| Compound | Space group | Case | Method | Remark | Result |
|---|---|---|---|---|---|
| HfBr4 adsorbed on a-Si2N2O (1.7 NH2 nm⁻², 3.4 OH nm⁻², 3.4 NH nm⁻²) | - | adsorbed as the whole molecule, 0.85 per square nanometre | r2SCAN+rVV10 | one small patch, and a learned potential made the glass; the surface is metastable, as it has a lower form | surface preparation energy (distortion to the adsorption geometry) 0.87 eV; deformation energy of the adsorbate 1.05 eV; adsorbate-slab interaction energy, excluding deformation energies -3.65 eV; non-local dispersion part of the adsorption energy -0.50 eV; change in zero-point energy upon adsorption 0.02 eV; highest harmonic wavenumber of the adsorbate 240 cm-1 |
| Ta | Im-3m, cubic | fully relaxed (110)[001] shear deformation | r²SCAN | past the first instability in r2SCAN | strain energy at 38.5% shear strain 473.6 meV atom⁻¹ |
| the gas-phase reaction [LiH]2 → 2 LiH | - | - | a collision-limit estimate on ωB97M-V//PBE0-D3(BJ) | not checked against measurements | upper bound on log10(k∞/s⁻¹) at 200 °C -4.4; upper bound on log10(k∞/s⁻¹) at 300 °C -0.8; upper bound on log10(k∞/s⁻¹) at 400 °C 1.7 |
| free-standing (100) slab of polar orthorhombic (Pca21) Hf0.5Zr0.5O2 with 6 cation layers | - | polar along c, Hf and Zr ordered in alternate layers, after adsorption of 1 NH3 on each face of the 26 Å² cell | r2SCAN on r2SCAN+rVV10 geometries | not checked against measurements | specific surface energy (mean of both faces, relative to the crystal and free NH3 at 0 K) 0.89 J m-2; energy above the monoclinic bulk (space group P21/c), with NH3 referenced to the free molecule at 0 K 290.9 meV per cation; relative energy of the parent bulk polymorph, referenced to bulk monoclinic P21/c 54.6 meV per cation; integral adsorption energy per NH3, starting from the uncovered film (negative for exothermic uptake) -1.132 eV |